Simulation summary

r2SCAN+rVV10 gives a film of β-DyH₂(111) on orthorhombic VB(010) a work of separation of 2.98 J/m², a shortest distance across of 1.76 Å and a contact potential of -0.847 eV. r2SCAN+rVV10 gives a film of cubic YMg(100) on hexagonal Pd₂Ge(10-10) a work of separation of 3.59 J/m², a shortest distance across of 2.74 Å and a contact potential of -1.63 eV.